Simulation summary

At the HSE06 level, the S(O)–Si(Hf) complex in monoclinic HfO2 (charge +1, spin 1/2, on the O site with 4 Hf at a mean 2.20 Å, about C1 symmetry, nucleus: O with 3 Hf at 2.12 to 2.19 Å and 1 S at 2.35 Å, 2.35 Å from the atom with the most spin) (remark: this charge is never the stable one) shows a ¹⁷O A_iso of -83.1 MHz, a ¹⁷O anisotropic hfi parameter (A∥ − a)/2 of -59.1 MHz, an electric quadrupole interaction constant eQV_zz/h of O-17 of -5.24 MHz, an electric field gradient asymmetry parameter of 0.10, a net spin within the atom's Voronoi cell of 0.358 electrons and a site-projected net spin of s character (PAW sphere) of 0.012 electrons.
At the r2SCAN on HSE06 geometries level, the Na(Mg)–v(O) complex in rock-salt MgO (charge 0, spin 1/2, about C4v symmetry, nucleus: O with 5 Mg at 2.02 to 2.11 Å and 1 Na at 2.21 Å, 4.8 Å from the atom with the most spin, mean of 4 alike) (remark: in a test radical the isotropic part was over 25% off the all-electron value) shows a ¹⁷O A_iso of -8.91 MHz and a ¹⁷O anisotropic hfi parameter (A∥ − a)/2 of -2.16 MHz.
According to PBEsol on HSE06 geometries, Pd on Al's site in alpha-Al2O3 (R-3c) (charge -2, spin 1/2, about C1 symmetry, nucleus: O with 3 Al at 1.80 to 1.92 Å and 1 Pd at 2.30 Å, 2.3 Å from the atom with the most spin) has a ¹⁷O A_iso of -51.1 MHz, a ¹⁷O anisotropic hfi parameter (A∥ − a)/2 of -12.4 MHz and a net spin within the atom's Voronoi cell of 0.079 electrons.
According to r2SCAN on HSE06 geometries, the Mg(Zr)–Ta(Zr) complex in monoclinic ZrO2 (P2_1/c) (charge -2, spin 1/2, about C1 symmetry, nucleus: O with 3 Zr at 2.13 to 2.27 Å and 1 Ta at 2.19 Å, 2.19 Å from the atom with the most spin) (remark: in a test radical the isotropic part was over 25% off the all-electron value) has a ¹⁷O A_iso of -2.77 MHz and a ¹⁷O anisotropic hfi parameter (A∥ − a)/2 of -3.56 MHz.
According to HSE06, the Y(Zr)–v(O) complex in ordered Hf0.5Zr0.5O2 (Pc) (polar orthorhombic phase, Hf and Zr in alternate (001) planes, charge 0, spin 1/2, on the O site with 1 Hf and 2 Zr at a mean 2.11 Å, about C1 symmetry, nucleus: O with 2 Hf at 2.08 to 2.16 Å, 1 Zr at 2.13 Å and 1 Y at 3.00 Å, 4.78 Å from the atom with the most spin) has a ¹⁷O A_iso of -8.25 MHz, a ¹⁷O anisotropic hfi parameter (A∥ − a)/2 of -3.40 MHz, an electric quadrupole interaction constant eQV_zz/h of O-17 of 1.29 MHz, an electric field gradient asymmetry parameter of 0.88, a net spin within the atom's Voronoi cell of 0.042 electrons and a site-projected net spin of s character (PAW sphere) of 0.001 electrons.